Computed values

LaNiRuP2 in I-4m2, #119 was studied in r2SCAN, where its heat of formation equals -1.05 eV/atom.
Within r2SCAN+rVV10, Tl3As2Cl9 in P-3m1 is found to have a heat of formation of -1.05 eV/atom.
Within r2SCAN, MoAl9 in P63/m, #176 is found to have a heat of formation of 0.06 eV/atom.
Eu3V2O7 in I4/mmm, #139 was studied in r2SCAN, where its heat of formation equals -3.10 eV/atom.
Within r2SCAN+D4, HgIBr in Cm, #8 is found to have a heat of formation of -0.44 eV/atom.
K2AgBS3 in C2/c, #15 was studied in r2SCAN+rVV10, where its heat of formation equals -0.88 eV/atom.
SrZr(BO3)2 in R-3, #148 was studied in r2SCAN+rVV10, where its heat of formation equals -3.21 eV/atom.
MgAuGa in P-62m, #189 (treated as non-magnetic) was studied in r2SCAN, where its heat of formation equals -0.45 eV/atom.
Ga2SnTe3 in R3m, #160 was studied in r2SCAN+rVV10, where its heat of formation equals -0.33 eV/atom.
CsMnAlF6 in Imma, #74 was studied in r2SCAN+U, where its heat of formation equals -3.46 eV/atom.
monoclinic NbTe2 was studied in r2SCAN+rVV10, where its heat of formation equals -0.55 eV/atom.
Within r2SCAN+rVV10, vacancy-ordered double perovskite K2PdCl6 in Fm-3m, #225 is found to have a heat of formation of -1.47 eV/atom. Experimentally, K2PdCl6 (Fm-3m) has a formation enthalpy of -1187 kJ/mol (single crystal, 298 K).